Computed values

When TaHfSeTeS2 in Pm is calculated with SevenNet-l3i5 (machine-learned potential) (remark: doubtful: it includes the strain energy of another functional's geometry), the energy of mixing ΔE_mix (reference states: HfTaSeTe3 and HfTaSeS3, both in space group Pm) is 13.20 meV atom⁻¹.